Calculated properties

Compound	Case	Functional	Remark	Shortest S_ads–Ta_surf bond distance [Å]	Shortest O_ads–Ta_surf bond distance [Å]	Largest S-O bond length change, adsorbed minus free molecule [Å]
clean c-TaN(100) substrate, distorted, after SO2 adsorption	molecular adsorption, coverage 0.65 nm⁻²	r²SCAN+rVV10	distant slab atoms move, so it may depend on the cell's size; the thin slab distorts; the surface is metastable, as it has a lower form	2.59	2.10	0.181